First-principles data

B3LYP-D4/C-PCM with no outer waters run on [Pb(C2H3O2)2(H2O)]⁰(aq), roughly square pyramidal, singlet, ligand bound by 4 carboxyl O; ligand, in any protonation state: acetate finished: r(O–H) for the most positive H = 0.971 Å, vibrational zero-point energy = 322.0 kJ mol⁻¹, ligancy of Pb = 5
r²SCAN+rVV10 run on perovskite BaTiO3 with 1 Na for Ba and 1 F for O in 8 formula units, lowest arrangement found, stress-free, space group P1 (remark: not checked against measurements; functionals give different space groups) finished: mean bond distance around Ba = 2.820 Å, smallest nearest-neighbor distance around Ba = 2.731 Å, effective coordination number of Ba = 11.9, maximum barium offset with respect to its site in the ideal structure = 0.12 Å, mean bond distance around Na = 2.746 Å, smallest nearest-neighbor distance around Na = 2.525 Å
r²SCAN+rVV10 run on (101)-oriented alpha-cristobalite SiO2 with 4.9 Q3 Si-OH surface sites per nm², gain peak (mostly the rock of CH3 bonded to N) in the infrared difference spectrum (after less before, reacting groups only, field normal to the surface, 20 cm-1 line width) of the step O-H* + Mo(NMe2)4 → O-Mo(NMe2)3* + HNMe2, 1.6 nm² cell (remark: such values missed their lab check in r2SCAN+rVV10; the product may have lower forms) finished: ω_harm = 1261 cm-1
ωB97M-V with measured sublimation enthalpies and rev-vdW-DF2's formation energy of the solid run on overall reaction TiF4 (g) + 4SiCl4 (g) + 8H2 (g) → TiSi2 (s) + 2SiF2 (g) + 16HCl (g) (remark: this method missed its lab check) finished: ΔH_298K for the reaction = 13.31 eV
r2SCAN run on Br/Si(100) at a coverage of 5.1 nm⁻² (substrate initially bare with p(2×2) buckled dimers), recoil ejection of SiBr from the surface, kick along the outward normal to the group SiBr as a whole, which has 3 Si-Si bonds to the surface and whose Si lies 2.10 Å below the highest atom, 1.18 nm² cell at 0 K (remark: this method missed its lab check on differences between elements' cohesive energies) finished: energy required to fully detach neutral SiBr without re-optimisation of either fragment = 6.10 eV
r²SCAN on HSE06 geometries run on zircon-type ZrSiO4, v_O defect, charge +1, spin 1/2, about Cs symmetry, nucleus: O with 1 Si at 1.61 Å and 2 Zr at 2.23 to 2.24 Å, 1.61 Å from the atom with the most spin (remark: this charge is never the stable one; in a test radical the isotropic part was over 25% off the all-electron value) finished: isotropic ¹⁷O HFCC = -52.7 MHz, A_dip(¹⁷O) (A∥ = A_iso + 2A_dip) = -13.8 MHz
harmonic transition-state theory on rev-vdW-DF2 run on TaF* → Ta* + F* on Al3Ta(110), Al termination, C precoverage 9.3 nm⁻², 1.4 nm² cell (remark: this method missed its lab check on clean surfaces' barriers; the surface itself rearranges; the layer rearranges into a lower form than its reference; the layer has a lower arrangement that the search missed; the barrier may be too high, as the path starts above the reactants' lowest state; the saddle has no imaginary mode on a rigid slab; counts from the reactant's rearranged layer; the top may be too high, as its layer is in a higher form than the reactant's; the search may have missed a lower arrangement of the layer; may include a further rebuilding of the surface; the barrier may be too low, as DFT didn't follow the whole path) finished: log10 of the reverse rate constant in s⁻¹ at 300 °C, per site at unit coverages = -8.6
PBEsol on rescaled r²SCAN geometries run on osmium monosilicide (OsSi) (No. 221), unsupported (110) film with a thickness of 1.87 nm, made, 9 atomic layers, 300 K, current along [001] (remark: not checked against measurements) finished: width-normalized ballistic conductance at ΔE_F = -0.2 eV = 17.5 G₀/nm, width-normalized ballistic conductance at ΔE_F = -0.1 eV = 16.1 G₀/nm, width-normalized ballistic conductance at ΔE_F = +0.1 eV = 15.0 G₀/nm, width-normalized ballistic conductance at ΔE_F = +0.2 eV = 14.5 G₀/nm
r²SCAN on HSE06 geometries run on wurtzite aluminum nitride (No. 186), Hf_Al-v_N pair, charge +1, spin 1/2, about Cs symmetry, nucleus: Hf with 4 N at 2.04 to 2.88 Å, part of the defect and with the most spin finished: site spin magnetisation (Voronoi-cell integration) = 0.351 electrons
r²SCAN with HSE06 band edges run on GaAl3P4 (No. 215), Cu_Ga defect, an ordered alloy (remark: this method missed its lab check) finished: most positive stable charge state = 1 e, lowest stable charge state q = -2 e
LC-ωPBE-D3(BJ)/SMD//B3LYP-D4 run on Si–N bond cleavage by H3PO4 together with H3O⁺ in the silicon nitride cluster model Si(NH2)2(OH)-N(SiH3)2 in aqueous solution, 3 further explicit waters, etchant at 1 mol/L, its parts already together, associative path (remark: this method missed its lab check; the change with temperature is unreliable; probably overstates the barrier, as another protonated group would leave first; ωB97M-V's Si-N barriers are far below those from measured etch rates) finished: log10 of the reaction rate per bond in 1/s from the Eyring equation at 80 °C with the preassociated etchant complex at 1 M = 8.2, log10 of the reaction rate per bond in 1/s from the Eyring equation at 160 °C with the preassociated etchant complex at 1 M = 9.0
B2GP-PLYP-D3(BJ)//ωB97X-D3(BJ) run on gas-phase dissociative ionization e⁻ + InMe(NMe2) → InMe + NMe2⁺ (rearranged) + 2 e⁻ (remark: not checked against measurements) finished: thermochemical threshold at 0 K = 6.80 eV
r²SCAN+rVV10 run on Zr2Al2O7 with an amorphous structure, one N2 molecule, at one cell's lowest site, centred 1.53 Å from the nearest atom of the undisturbed glass, closest contact N to O 2.24 Å (remark: not checked against measurements; a learned potential made the glass; bonds of the glass change; for the intact gas, which may also react with the glass) finished: solution energy (relative to the free gas, negative if bound) = 1.82 eV, change in zero-point energy on dissolution = 0.08 eV
r2SCAN run on Al diffusion along the Σ9 (221)[1-10] symmetric tilt grain boundary in fcc Cu (remark: this method missed its lab check) finished: activation energy for diffusion along [1-10] (including any defect formation energy) = 1.03 eV, activation energy for diffusion along [11-4] (including any defect formation energy) = 1.03 eV, activation energy in the easiest direction minus the bulk value = -0.85 eV, ΔQ + E_seg for the direction of lowest activation energy, with ΔQ = Q_gb − Q_bulk = -0.87 eV
DD-PBE0 on HSE06 geometries run on monoclinic zirconia (No. 14), Y_Zr-H_i pair, charge -1, spin 1/2, about C1 symmetry (remark: this charge is never the stable one) finished: total spin population on the H atoms = 0.01 electrons, total spin population on the O atoms = 0.30 electrons, total spin population on the Y atoms = 0.00 electrons, total spin population on the Zr atoms = 0.69 electrons
rev-vdW-DF2 run on solid La(hmds)(C5Me5)2, molecular crystal, space group P-3, 6 formula units per primitive cell finished: d_avg(La–N) = 2.374 Å, d_avg(La–C) = 2.860 Å, shortest H···H contact between neighboring molecules = 2.13 Å, intermolecular d_min(C···H) = 2.73 Å, shortest C···C contact between neighboring molecules = 3.41 Å
HSE06//r²SCAN+rVV10 run on initially bare monoclinic WO3(001), after adsorbing 1.8 HCl per nm², reaction HCl(g) → HCl(surface, split or whole), 1.08 nm² cell (remark: not checked against measurements) finished: ΔE_r averaged over coverage from 0 to this value = -0.44 eV, mean energy change of the reaction on going from 0.9 nm⁻² to this coverage = -0.65 eV
r²SCAN with half a core hole run on a-InZnO (In:Zn = 1:2), O atom (neighbours Zn at 1.92 Å (which has 4 O), Zn at 1.94 Å (3 O), Zn at 2.05 Å (4 O), In at 2.14 Å (6 O); 2.52 Å from the defect) at an O vacancy (charge 0; the missing O was bonded to 2 In and 2 Zn; nearest metals Zn at 1.7 Å, In at 1.8 Å, In at 2.1 Å, Zn at 2.9 Å and Zn at 3.5 Å), 1 eV broadening, energy scale calibrated to ZnO's measured peak (remark: not checked against measurements; a learned potential made the glass; it may ionize in a larger cell) finished: O K-edge XAS peak cross-section (1st of 4 peaks) = 0.93 Mb, σ_abs at O K-edge peak 2 of 4 = 1.01 Mb, O K-edge XAS peak height (absolute cross section, 3rd of 4 peaks) = 1.14 Mb, σ_peak (O K-edge, peak 4 of 4) = 0.54 Mb
r²SCAN-D4//ωB97X-D3(BJ) run on the gas-phase ligand exchange ScH2Cl + AlH3 → ScH3 + AlH2Cl (remark: not checked against measurements) finished: Δ_rH(298 K) = 71.1 kJ mol⁻¹
r²SCAN+rVV10 run on AlEt3 adsorbed on bare bixbyite In2O3(111), coverage 0.56 per nm², intact (remark: at best metastable, as a reacted form is lower in r2SCAN+rVV10) finished: shortest C_ads–In_surf bond distance = 2.50 Å, shortest Al_ads–O_surf bond distance = 1.82 Å, largest change in d(Al–C) from the free to the adsorbed molecule = 0.164 Å, largest change in d(C–H) from the free to the adsorbed molecule = 0.012 Å
r²SCAN with HSE06 band edges run on boron carbide (B4C) (No. 8), Ti_i defect (remark: a lower state may be missing) finished: ΔE_b (classical, nonradiative hole capture, q = 0) = 0.61 eV
r²SCAN-D4//ωB97X-D3(BJ) run on gas-phase ion-pair formation e⁻ + NbCl5(NHMe2) → NbCl5⁻ + HNMe2⁺ + e⁻ (remark: not checked against measurements) finished: thermochemical threshold at 0 K = 6.12 eV
DD-PBE0 on HSE06 geometries run on hexagonal gallium nitride, Zn_Ga-Zn_Ga pair, charge 0, spin 1, about Cs symmetry, nucleus: N with 3 Ga at 1.92 to 1.94 Å and 1 Zn at 2.02 Å, 3.21 Å from the atom with the most spin, mean of 2 alike (remark: probably depends on the cell's size) finished: isotropic ¹⁴N hfcc = 4.30 MHz, dipolar hyperfine coupling T of ¹⁴N (A∥ = A_iso + 2T) = 2.96 MHz, site spin magnetisation (Voronoi-cell integration) = 0.144 electrons
optB88-vdW//rev-vdW-DF2 run on Al(CH3)2(a) → Al(CH3)(a) + CH3(a) at the Al-terminated Ni2Al3(10-11) surface (remark: the same calculation in rev-vdW-DF2 missed its lab check) finished: activation energy from the adsorbed reactant = 0.00 eV
rev-vdW-DF2 run on CHC(O)CHC(O)O* dissociation to CC(O)CHC(O)O* + H* at the (111) surface of platinum (remark: this method missed its lab check) finished: activation energy from the adsorbed reactant = 0.90 eV
RPBE run on Sc diffusion along the Σ5 (310)[001] symmetric tilt grain boundary in fcc Rh (remark: the same calculation in r2SCAN missed its lab check; may depend on the cell's width) finished: E_m^[001] (Sc interstitial/interstitialcy) = 1.13 eV, E_m^[1-30] (Sc interstitial/interstitialcy) = 1.40 eV
PBEsol on HSE06 geometries run on C (Fd-3m), Li on C's site, charge -1, spin 1, about Cs symmetry, nucleus: C with 4 C at 1.53 to 1.55 Å, 2.38 Å from the atom with the most spin, mean of 2 alike finished: isotropic ¹³C hyperfine coupling constant = 11.8 MHz, anisotropic ¹³C HFC A_aniso (A∥ = A_iso + 2A_aniso) = 2.17 MHz, site spin magnetisation (Voronoi-cell integration) = 0.032 electrons
r²SCAN+rVV10 run on one B atom on a free-standing hexagonal BN monolayer with one N atom and its three nearest neighbours removed and the 6 atoms at the pore edge replaced by O, where it lands (remark: bonds of the sheet break open) finished: distance d from the membrane midplane = 1.11 Å, Bader charge q on the B atom = 0.70 e, site-projected magnetic moment of B inside its PAW sphere = 0.30 Bohr magnetons, minimum interatomic distance d_min between guest boron and the sheet's oxygen = 1.32 Å, shortest distance from the guest B to the sheet's B = 1.65 Å, maximum atomic displacement Δr_max within the membrane = 2.24 Å
r²SCAN+rVV10 run on MFM capacitor at 0 V (ferroelectric: tetragonal P4mm BaTiO3 (001), both electrodes: Pt (001)), 17 cation planes thick, ending in TiO2, fcc Pt strained to fit the film, abrupt single-domain model, with Nb in place of all the outermost cations at its top interface, polarized toward the top interface, reached by spontaneous reversal from the opposite polarity, planes counted from the interface that the polarization points away from (remark: not checked against measurements) finished: local density of states at the Fermi energy in cation plane 13 = 0.00032 per eV per cation, local density of states at the Fermi energy in cation plane 14 = 1.8e-05 per eV per cation, local density of states at the Fermi energy in cation plane 15 = 0.0049 per eV per cation, local density of states at the Fermi energy in cation plane 16 = 0.0010 per eV per cation, local density of states at the Fermi energy in cation plane 17 = 0.090 per eV per cation
PBEsol on rescaled r²SCAN geometries run on Cu3Sn (No. 59), decohesion between adjacent (100) planes, D0a structure, axes b < c < a, with a stepped cut in a cell of 4.28 × 9.56 Å (remark: not checked against measurements) finished: work of cleavage into two relaxed surfaces with the energetically most favourable structure found at the r2SCAN level = 2.43 J m-2
r²SCAN-D4/SMD//B3LYP-D4 run on Ge-H cleavage reaction between the HF2⁻ anion and SiGe in aqueous media (cluster model: Ge(GeH3)(SiH3)2-H), 3 further explicit waters, etchant at 1 mol/L, direct path with no adduct (remark: this method missed its lab check) finished: relative Gibbs energy of the pre-reactive complex (25 °C, separated reactants as zero) = 29.9 kJ mol⁻¹, transition-state Gibbs energy with respect to the separated reactants at 25 °C (Ge-F bond forming, Ge-H bond breaking, hydrogen transfer) = 125.1 kJ mol⁻¹, product-complex free energy at 25 °C, referenced to the free reactants = 29.4 kJ mol⁻¹
rev-vdW-DF2 run on Ru substituted for one Ti atom 2.2 Å below the TiN(100) surface (remark: this method missed its lab check on pure metals) finished: reaction energy ΔE for host + Ru(s) → Ru-substituted host + Ti(s) = 4.81 eV, solute segregation energy (zero at the corresponding site 4.2 Å deep, negative where this site is more stable) = -0.49 eV